Calculations on a neutral Sr vacancy (V_Sr) in BBeIr2Sr in C2/c with r²SCAN yield a vacancy-induced Δμ_tot of 0.00 μB. With r²SCAN, we obtain for a neutral S vacancy in NaScHf2S6 in P-31m a vacancy-induced Δμ_tot of 0.00 μB. With r²SCAN, we obtain for a neutral N vacancy (V_N) in CoN2W in P63/mmc a vacancy-induced Δμ_tot of 0.89 μB. With r²SCAN, we obtain for a neutral O vacancy (V_O) in BLiO5Te in P-1 a vacancy-induced Δμ_tot of 0.00 μB. Calculations on a neutral O vacancy (V_O) in Cu2GdO4 in C2/c with r²SCAN yield a vacancy-induced Δμ_tot of 0.00 μB. With HSE06, we obtain for a neutral Se vacancy in Ca3AgAlAs2Se2 in P2/m a vacancy-induced Δμ_tot of 0.00 μB. With r²SCAN, we obtain for a neutral N vacancy (V_N) in InN5Zr3 in Cmcm a vacancy-induced Δμ_tot of 0.00 μB. Calculations on a neutral N vacancy in ScHfN2 in R-3m with r²SCAN yield a vacancy-induced Δμ_tot of 0.00 μB. With r2SCAN+rVV10, we obtain for a neutral Ba vacancy (V_Ba) in AgBa2O3 in Immm a vacancy-induced Δμ_tot of 0.00 μB. With r²SCAN, we obtain for a neutral Cu vacancy (V_Cu) in Al2As5CuSiSn in P1 a vacancy-induced Δμ_tot of 0.00 μB. With r²SCAN, we obtain for a neutral O vacancy (Vac_O) in O5SbV in C2/c a vacancy-induced Δμ_tot of 0.00 μB. With r²SCAN, we obtain for a neutral Ga vacancy (V_Ga) in Bi2Ga3La3O12 in P1 a vacancy-induced Δμ_tot of 1 μB. With r2SCAN+U, we obtain for a neutral Mn vacancy (Vac_Mn) in MnO8P2V2 in P21/c a vacancy-induced Δμ_tot of 3 μB. Calculations on a neutral Ti vacancy (V_Ti) in Ge2Si13Ti33 in F222 with r²SCAN yield a vacancy-induced Δμ_tot of 0.02 μB. With r²SCAN, we obtain for a neutral vanadium vacancy (Vac_V) in Mg3S4V in Cmmm a vacancy-induced Δμ_tot of 1.85 μB. With r2SCAN+rVV10, we obtain for a neutral O vacancy (V_O) in AlBa2BiO6 in Fm-3m a vacancy-induced Δμ_tot of 0.00 μB. Calculations on a neutral N vacancy in ScTi4N5 in Immm with r²SCAN yield a vacancy-induced Δμ_tot of 0.00 μB. Calculations on a neutral O vacancy (V_O) in Ga2Mo3O12 in Pbcn with r²SCAN yield a vacancy-induced Δμ_tot of 0.00 μB. With r²SCAN, we obtain for a neutral O vacancy (V_O) in La8O24Ru4ScTi3 in P-1 a vacancy-induced Δμ_tot of -0.09 μB. With r2SCAN+rVV10, we obtain for a neutral Bi vacancy (V_Bi) in Au2BiLa4Y in P212121 a vacancy-induced Δμ_tot of 0.20 μB. With r²SCAN, we obtain for a neutral O vacancy (V_O) in Li3Mn3O8 in C2/c a vacancy-induced Δμ_tot of 2 μB. Calculations on a neutral Nb vacancy (V_Nb) in Nb3Ru in P4/mmm with r²SCAN yield a vacancy-induced Δμ_tot of 0.00 μB. Calculations on a neutral Mn vacancy (V_Mn) in Co5Mn2Si12 in I4/mmm with r²SCAN yield a vacancy-induced Δμ_tot of 2.96 μB. With r²SCAN, we obtain for a neutral Al vacancy (V_Al) in Al3C3Y in R3m a vacancy-induced Δμ_tot of 0.00 μB. With r2SCAN+rVV10, we obtain for a neutral In vacancy (V_In) in spinel CdIn2Se4 a vacancy-induced Δμ_tot of 0.00 μB. Calculations on a neutral Cu vacancy (V_Cu) in AgCu2KNa2P2 in P2/c with r²SCAN yield a vacancy-induced Δμ_tot of 0.64 μB. Calculations on a neutral In vacancy (V_In) in spinel HgIn2S4 with r²SCAN yield a vacancy-induced Δμ_tot of 0.00 μB. With r²SCAN, we obtain for a neutral N vacancy in YHfN2 in R-3m a vacancy-induced Δμ_tot of 0.00 μB. Calculations on a neutral O vacancy (V_O) in BBe2LiO4 in Pmn21 with r²SCAN yield a vacancy-induced Δμ_tot of 0.00 μB. With r2SCAN+rVV10, we obtain for a neutral Te vacancy (V_Te) in BiHg2K12Te5 in R-3m a vacancy-induced Δμ_tot of 0.00 μB. With r²SCAN, we obtain for a neutral Ca vacancy (V_Ca) in CaSn3Te4 in I4132 a vacancy-induced Δμ_tot of 0.00 μB. With r²SCAN, we obtain for a neutral Mn vacancy in MnNiAl2 in R-3m a vacancy-induced Δμ_tot of 3.63 μB.